First-principles data

* rutile GeO2 (P42/mnm) with Ta/(Ta+Ge) = 6.25% (2.2×10²¹ cm⁻³), neutral dopants on a regular lattice, r2SCAN cell of the dopant-free crystal, SOC off: HSE06 on r2SCAN geometries (remark: not checked against measurements) calculated average position of the spin-majority impurity-derived gap band with respect to the valence band top 3.48 eV, calculated lower edge of the majority-spin in-gap impurity band relative to the VBM 3.34 eV, calculated in-gap impurity band (IB) upper edge for majority spin (VBM = 0) 3.55 eV, electron filling of the in-gap majority-spin dopant band 100 %, Ta character of the majority-spin in-gap impurity band 77 %, combined contribution of the sites adjacent to the Ta dopant to the spin-majority defect band in the gap 4 %
* 2H-MoS2 (P63/mmc) with a substitutional Sn_Mo density of 7.7×10²⁰ cm⁻³ (4.17% of the Mo sublattice), no SOC, bulk layered, periodic neutral dopants at the undoped r2SCAN+rVV10 lattice constants, mm2 site: TASK on r2SCAN+rVV10 geometries (remark: not checked against measurements; another form is close in energy, and other methods may prefer it; its carriers are neither clearly free nor bound; the valence band edge is ill-defined) calculated average position of the spin-majority impurity-derived gap band with respect to the valence band top 1.03 eV, calculated lower edge of the majority-spin in-gap impurity band relative to the VBM 0.80 eV, calculated in-gap impurity band (IB) upper edge for majority spin (VBM = 0) 1.12 eV, electron filling of the in-gap majority-spin dopant band 0.0 %, Sn character of the majority-spin in-gap impurity band 0.0 %, combined contribution of the sites adjacent to the Sn dopant to the spin-majority defect band in the gap 4 %